Within PBE0-D3(BJ)//ωB97X-D3(BJ), the gas-phase dissociative electron attachment e⁻ + MnCp(CO)2(CNMe) → Mn(CO)2(CNMe)⁻ + Cp (CNMe: methyl isocyanide) (remark: not checked against measurements; the double hybrid and the other functionals disagree) is found to have an E_th (thermochemical, 0 K) of 3.07 eV.

Within PBE0-D3(BJ)//ωB97X-D3(BJ), the gas-phase dissociative ionization e⁻ + BCpMe2 → BCpMe + CH3⁺ + 2 e⁻ (remark: not checked against measurements) is found to have an E_th (thermochemical, 0 K) of 13.84 eV.